According to r2SCAN, CuNi3N(100) surface (Pm-3m) has a r²SCAN ΔE_ads(H) of -0.74 eV. According to r2SCAN, CoTaB(102) surface (Pmmn) has a r²SCAN ΔE_ads(H) of -1.03 eV, an adsorption energy of OH calculated with the r²SCAN functional of -1.917 eV and a r2SCAN adsorption energy of H relative to that of OH of 0.89 eV. At the r2SCAN level, TaMoB (Cmcm) shows a r²SCAN ΔE_ads(H) of -1.07 eV, a r²SCAN ΔE_ads(N) of -2.01 eV and a r²SCAN adsorption energy difference ΔE_H* − ΔE_N* of 0.94 eV. According to r2SCAN, Sn2Y4C(001) surface (I4/mmm) has a r²SCAN ΔE_ads(H) of 0.383 eV, an adsorption energy of CO calculated with the r²SCAN functional of -0.77 eV and a r2SCAN adsorption energy of H relative to that of CO of 1.15 eV. According to r2SCAN, Ga2NiCe(131) surface (Cmmm) has a r²SCAN ΔE_ads(H) of -0.67 eV, an adsorption energy of CH3 calculated with the r²SCAN functional of 0.17 eV and a r2SCAN adsorption energy of H relative to that of CH3 of -0.84 eV. At the r2SCAN level, the (0001) surface of Pd2Bi3Se (P-3m1) shows a r²SCAN ΔE_ads(H) of 0.41 eV, a r²SCAN ΔE_ads(O) of 1.29 eV and a r²SCAN adsorption energy difference ΔE_H* − ΔE_O* of -0.88 eV. According to r2SCAN, G-phase Co16Nb6Ge7(110) surface has a r²SCAN ΔE_ads(H) of -1.01 eV, an adsorption energy of OH calculated with the r²SCAN functional of -1.857 eV and a r2SCAN adsorption energy of H relative to that of OH of 0.85 eV. According to r2SCAN, Co8Fe(301) surface (I4/mmm) has a r²SCAN ΔE_ads(H) of -0.70 eV, a r²SCAN ΔE_ads(N) of -0.37 eV and a r²SCAN adsorption energy difference ΔE_H* − ΔE_N* of -0.339 eV.